Computed values

[r²SCAN] ML MoSe2 channel with an a-Y0.7Hf0.3O1.65 dielectric (remark: a learned potential made the glass; this method failed its lab check): insulator density = 6.250 g/cm³, insulator's optical permittivity = 3.894